Simulation summary

| Compound | Functional | Remark | Lowest grain-boundary diffusion activation energy relative to bulk, including the segregation energy [eV] |
|---|---|---|---|
| grain boundary diffusion of Ge along the Σ5 (310)[001] symmetric tilt grain boundary in fcc Au | RPBE | the same calculation in r2SCAN missed its lab check | -0.45 |